{"compound": "NO adsorbed on Ru(0001) precovered with 1.9 (MeCp) per nm²", "system": "1.59 nm² cell", "method": "rev-vdW-DF2", "d_min(N–Ru), adsorbate N to surface Ru [Å]": 2.03, "N–O bond length in the adsorbate [Å]": 1.25}